Within r2SCAN+rVV10, Au₂HgZn₂ in I4/mmm, tetragonal is found to have a cell volume per atom of 16.9 Å³/atom.

Within r²SCAN, MoTc6C in R-3 is found to have a cell volume per atom of 13.4 Å³/atom.

Within r²SCAN, the (011) Nd₂Zn₆PbGe₂ surface in Amm2, orthorhombic is found to have a surface energy of 0.89 J/m².

Within r2SCAN+U, the (013) Lu₂MoO₆ surface in P2/c, monoclinic (remark: may be polar) is found to have a surface energy of 1.14 J/m².